Formula & Space group & Case & Theory & Remark & Result & experiment \\
\hline
barium magnesium gold silicide BaMg$_2$AuSi & I4mm & (100)-oriented surface, 9.1 Å film & PBEsol & - & calculated band gap 0.00 eV & - \\
Se$_2$S & P2$_1$ & neutral vacant selenium site (Va$_{Se}$) (site 2 of 2), 48-atom cell, S-rich & r2SCAN+D3(BJ) & - & E$_f$ 1.50 eV & - \\
Li$_3$SbO$_4$ & P2/c & (110)-oriented surface, 7.6 Å film & rSCAN & - & calculated minimum direct band gap 2.130 eV & - \\
kyanite (Al$_2$SiO$_5$) & - & - & PBEsol & - & calculated largest energy gap near the Fermi level 5.546 eV; calculated E$_{LUMO}$ − E$_{HOMO}$ 5.546 eV & band gap 9.4 eV (kyanite, 300 K, normal-incidence specular reflectance) \\
RhSbO4 & I41md & - & r2SCAN & - & a 6.553 Å; cell length c 6.245 Å & - \\
zinc selenide ZnSe & - & selenium-site carbon (C$_{Se}$), 6.25% C & HSE06 & - & calculated E$_{LUMO}$ − E$_{HOMO}$ 0.000 eV & - \\
Cu2MoO5 & C2/m & - & vdW-DF-C09 & doubtful: it includes the strain energy of another functional's geometry & E$_f$ -1.33 eV/atom & - \\
Cd2SnSeS3 & P1 & - & HSE06 & - & CBM effective mass 0.21 mₑ & - \\
gamma′-Co$_3$Ta & - & cobalt-site gold (Au$_{Co}$), 1 in 24 & PBEsol+DMFT & - & highest long-lived on-site d-electron moment in the paramagnetic (PM) phase 0.254 Bohr magnetons; maximum short-time (τ = 0) d-shell moment 1.448 Bohr magnetons & - \\
Fe-Co-Pd compound Fe$_2$Co$_3$Pd$_3$ & P$\bar{4}$m2 & neutral iron on the palladium site (Fe$_{Pd}$) (next to 4 Co, 4 Fe and 4 Pd), 32-atom cell & PBEsol & - & DOS within ~0.4 eV of E$_F$ 0.877 states/eV per atom; spin polarisation near the Fermi level -54.87 %; net spin magnetisation per cell 49.05 Bohr magnetons; maximum local spin moment 2.974 Bohr magnetons & - \\
strontium titanium oxide SrTiO$_3$ & R$\bar{3}$c & neutral vacant titanium site (Va$_{Ti}$), 40-atom cell & r2SCAN & - & mean outward displacement of first-shell atoms from the defect site 0.080 Å; max. displacement of host atoms 0.117 Å & - \\
Nb-Au-Al compound NbAuAl & P$\bar{6}$m2 & aluminum-site germanium (Ge$_{Al}$), 1 in 12 & PBEsol & - & DOS within ~0.4 eV of E$_F$ 0.638 states/eV per atom & - \\
PdNi7GeSi7 & Pm & - & r2SCAN & - & a 5.687 Å; b-axis lattice constant 3.347 Å; cell length c 10.47 Å & - \\
hafnium tantalum niobium carbide HfTa$_2$NbC$_4$ & Pmm2 & tantalum-site titanium (Ti$_{Ta}$) (site 2 of 2), 1 in 8 & HSE06 & - & DOS within ~0.4 eV of E$_F$ 0.264 states/eV per atom & - \\
SrIn5 & P6/mmm & (10-10) surface, 17.9 Å film & HSEsol & - & calculated band gap 0.00 eV & - \\
InCdPSe & R3m & (11$\bar{2}$0)-oriented surface, 10.5 Å film & HSE06 & - & calculated minimum direct band gap 1.908 eV & - \\